{"compound": "PtAgRbF₆", "space_group": "P312, No. 149", "method": "r²SCAN", "mean electronic dielectric constant ε∞": 2.281, "polarization-averaged long-wavelength refractive index": 1.510, "optical birefringence (extraordinary minus ordinary)": -0.126}
{"compound": "ZnMg₅TeS₂Se₃", "space_group": "P1, No. 1", "method": "GGA-PBEsol", "mean electronic dielectric constant ε∞": 5.125, "polarization-averaged long-wavelength refractive index": 2.264}
{"compound": "SnSrO₂", "space_group": "Pmmn, No. 59", "method": "GGA-PBEsol", "remark": "doubtful", "mean electronic dielectric constant ε∞": 5.823, "polarization-averaged long-wavelength refractive index": 2.413}
{"compound": "BaBiBS4", "space_group": "C2/m", "method": "GGA-PBEsol", "mean electronic dielectric constant ε∞": 7.523, "polarization-averaged long-wavelength refractive index": 2.743}
{"compound": "InB₃N₄", "space_group": "Cm, No. 8", "method": "GGA-PBEsol", "remark": "doubtful", "mean electronic dielectric constant ε∞": 6.921, "polarization-averaged long-wavelength refractive index": 2.631}
{"compound": "Ge2SeS2", "space_group": "Cc", "method": "GGA-PBEsol", "remark": "doubtful: a reported test of magnetic order or of stability may not show what is said of it", "mean electronic dielectric constant ε∞": 6.679}
{"compound": "ScCsTe₂", "space_group": "C2/c, No. 15", "method": "GGA-PBEsol", "remark": "doubtful", "mean electronic dielectric constant ε∞": 5.023, "polarization-averaged long-wavelength refractive index": 2.241}
{"compound": "Cs2NaTa3O9", "space_group": "P-3m1", "method": "r²SCAN", "mean electronic dielectric constant ε∞": 5.374, "polarization-averaged long-wavelength refractive index": 2.318, "optical birefringence (extraordinary minus ordinary)": -0.007}